Computed values

compound	symmetry	case	functional	remark	result
PdAuSn8	-	(010)-oriented film, roughly 12 angstroms thick, using the ordered phase's crystallographic axes, outermost tin atoms replaced by indium	PBE	-	work function 3.97 eV
epsilon-FeSi	-	Sn substituting for Si, on 1 of 16 sublattice sites	PBE	doubtful: the moment doesn't fit the electron count, so bands are partly filled on this k-mesh	net spin moment of the cell 14.59 μB; largest spin moment on one atom 1.185 μB
trigonal CoNi2Si6(10-10) slab	No. 164	9.9 Å slab	MACE-MPA-0 (machine-learned potential)	-	surface energy 1.43 J/m²
orthorhombic HfPdSi(001) slab	No. 62	7.6 Å slab	PBE	-	work function 3.88 eV
TiIrO4	-	(100) film, about 10 Å thick ({110} on the underlying tetragonal axes), with Se for the outermost O	RPBE	-	density of states within about 0.2 eV of the Fermi level 0.622 states/eV per atom
orthorhombic W2MoSi6	No. 21	-	WC	doubtful: it includes the strain energy of another functional's geometry	formation energy -0.41 eV per atom
monoclinic ordered Sb2Se1.5Te1.5	No. 6	-	HSE06@PBE	-	theoretical smallest direct gap 1.036 eV
hexagonal LaIrCd	No. 189	-	PBEsol	-	volume 22.2 Å³ per atom
rhombohedral InScGa2O6	No. 146	-	PBE	doubtful	hole mass (harmonic mean over directions) 1.962 m_e
tetragonal Cd2ZnS3(100) slab	No. 119	8.1 Å slab	PBE+D3(BJ)	-	ionization potential 5.98 eV
In4SbP3	P-43m	-	r2SCAN	-	theoretical widest gap near the Fermi level 0.340 eV; theoretical gap between filled and empty levels 0.340 eV
monoclinic YScSi2O7	No. 5	N substituting for O (site 4 of 4), 4.76% N-doped	PBEsol	doubtful	largest spin moment on one atom 0.521 μB
Ga3AlAs4	I222	neutral Al-on-As antisite, under +0.5% of biaxial strain in the (100) plane, 32-atom cell, from the pure elements	rev-vdW-DF2	doubtful: it includes the strain energy of another functional's geometry	formation energy 2.29 eV
SrAg2Ge2	I4/mmm	neutral Ag-on-Sr antisite, 25-atom cell	r2SCAN	-	density of states within about 0.4 eV of the Fermi level 0.344 states/eV per atom
monoclinic Si6C3SnGe2	No. 8	-	PBE+D3	doubtful: it includes the strain energy of another functional's geometry	formation energy 0.37 eV per atom
Rh(311) slab	-	17.1 Å slab	PBEsol	-	surface energy 2.83 J/m²
tetragonal KLaTi2O6(100) slab	No. 121	10.9 Å slab	LDA	-	ionization potential 6.48 eV
AlBAs2	R3m	(11-20) surface, 5.5 Å film	PBEsol	-	electron affinity 3.93 eV
tetragonal Sr2TiSnO6(100) slab	No. 87	11.2 Å slab	PBE	-	theoretical smallest direct gap 2.609 eV
monoclinic Pb5SnSe6	No. 10	In substituting for Pb (site 3 of 3), on 1 of 10 sublattice sites	PBE	-	lattice constant a 7.552 Å; lattice constant b 4.355 Å; lattice constant c 10.70 Å; mean distance from the doped site to its 6 nearest neighbours 3.032 Å; change in volume per atom -1.242 %
Ta2MoCN2	Amm2	-	r2SCAN	-	volume 11.4 Å³ per atom
ZrS2	-	neutral vacancy on the Zr sublattice in a sheet, supercell of 36 atoms	HSE06	-	ionization potential 6.99 eV
hexagonal ZrSiC2(10-10) slab	No. 186	8.5 Å slab	r2SCAN	-	theoretical band gap 0.20 eV
GeSe	-	neutral vacancy on the Se sublattice in a sheet, supercell of 36 atoms	r2SCAN	-	ionization potential 4.30 eV